With r2SCAN+rVV10, we obtain for Na2PuZrTe4 (space group P2/m) an average partial charge on sodium by Bader partitioning of 0.85 e, an average partial charge on plutonium by Bader partitioning of 1.50 e, an average partial charge on zirconium by Bader partitioning of 1.71 e and an average partial charge on tellurium by Bader partitioning of -1.23 e. With r2SCAN shifted to the HSE06 gap, we obtain for RbBa2OsO5 (space group Immm) a calculated energy difference ΔE (absorption onset minus band gap) of 0.02 eV, an absorption threshold for vertical transitions at α = 10 μm⁻¹ of 2.71 eV, a direct optical absorption coefficient α at λ = 589 nm of 0.00 per μm and a maximum theoretical PV efficiency for a 0.5-micrometer-thick absorber (direct absorption only) of 9.2 %. Calculations on C2H6O2 (space group P2_12_12_1) with r2SCAN+rVV10 yield an electron DOS effective mass of 1.5 m₀, an effective conduction band density of states (300 K) of 4.8e+19 cm⁻³, an energy distance from the lowest conduction band to the next of 0.64 eV, a hole mass of 8.5 m₀, a hole density-of-states effective mass of 12 m₀ and a N_V (300 K) of 1e+21 cm⁻³. With r2SCAN+rVV10, we obtain for RbNa2I3 (space group Immm) a d_NN(Na–I) of 3.07 Å and a d_NN(Rb–I) of 3.79 Å. Calculations on Sc5Al (space group P4/mmm) with r²SCAN yield a d_NN(Sc–Al) of 2.96 Å and a shortest Sc–Sc bond length of 3.23 Å. Calculations on La4Rh2Ag (space group Cc) with r²SCAN yield an average Bader volume of La of 25.1 Å³, an average Bader volume of Rh of 30.5 Å³ and an average Bader volume of Ag of 30.6 Å³. With HSE06, we obtain for K2IrOs3O12 (space group C2) a calculated E_g (direct) of 0.18 eV. Calculations on Ca3Co2Ga3 (space group C2/m) with r²SCAN yield a magnetization M of 0.00 μB per atom. With r2SCAN+U, we obtain for Tl3Mg2VF9 (space group P-3m1) a magnitude of m_s(V) with SOC of 2.30 μB and a total spin magnetic moment with spin-orbit coupling of 3.00 μB per formula unit. Calculations on Nb4AuB2S (space group P-6m2) with r²SCAN yield a real part of the relative permittivity at 633 nm of -1.1 and an imaginary part of the dielectric constant at a wavelength of 633 nm of 14. With HSE06, we obtain for LiTlCoF6 (space group P4_2nm) a magnitude of the largest Co magnetic moment within atomic spheres of 2.66 μB. With r²SCAN, we obtain for Ti2TaPt (space group Ama2) an average Bader volume of Ti of 10.9 Å³, an average Bader volume of Ta of 17.5 Å³ and an average Bader volume of Pt of 25.6 Å³. With r²SCAN, we obtain for Sr6Bi2Al12O27 (space group R3) a K_0 of 90 GPa. Calculations on Ag2CdSnTe4 (space group I-42m) with r2SCAN+rVV10 yield a conduction-band effective mass of 0.05 m₀. Calculations on Ca2Au4ZnAl3 (space group P-4m2) with r²SCAN yield an absorption cross section per particle volume (C_abs/V) for a small sphere immersed in water, 400 to 700 nm of 22 μm²/μm³ and an absorption cross section per particle volume (C_abs/V) for a small sphere immersed in water, 700 to 1350 nm of 3.8 μm²/μm³. Calculations on Tl4TeCl2 (space group I-42d) with r2SCAN shifted to the HSE06 gap + spin-orbit coupling yield a refractive index extrapolated to infinite wavelength of 2.95, an electronic part of the relative permittivity (ε_el) of 8.73, a n(589 nm) of 3.73, an optical anisotropy Δn in the long-wavelength limit of 0.172, a 589 nm birefringence of 0.418 and an absorption threshold for vertical transitions at α = 1 μm⁻¹ of 1.51 eV.